First-principles data

At the PW91 level, Hf2InC MAX phase shows a D(E) averaged from about 0.4 eV below to about 0.4 eV above E_F of 0.278 states/eV per atom.
According to GGA-PBE, PbSi2Ge3 in Pmn21 has a D(E) averaged from about 0.4 eV below to about 0.4 eV above E_F of 0.084 states/eV per atom.